Calculated properties

Compound	Symmetry	Case	Functional	Remark	Substitution energy [eV]
VNiP	P-62m	Ag substituting for Ni, 1 in 9	PBEsol	-	3.00
anti-NiAs-type NbN	-	Se_N, 1 of 18 replaced	PBEsol	-	5.64
Zn3N2	Ia-3	Cu substituting for Zn, 1 in 24	r²SCAN+D4	doubtful: it includes the strain energy of another functional's geometry	1.74
tetragonal ScZrRh2	P4/mmm	W_Sc, 1 of 8 replaced	PBEsol	-	2.60
HNiOCl	Cm	Sb substituting for Ni, 1 in 9	HSE06	doubtful: it includes the strain energy of another functional's geometry	3.60
Chevrel-phase Mo3Te4	-	Cd_Mo, 1 of 12 replaced	PET-OMat-S (machine-learned potential)	-	1.55
monoclinic Y2ScAlN4	C2/m	La_Y, 1 of 8 replaced	r2SCAN	doubtful: the cells may differ in a second way, such as a distortion that only some of them made, so their differences needn't come from the stated change	1.57
Cu2CdSiS4	Pmn21	Fe substituting for Cu, 1 in 8	r2SCAN	-	0.80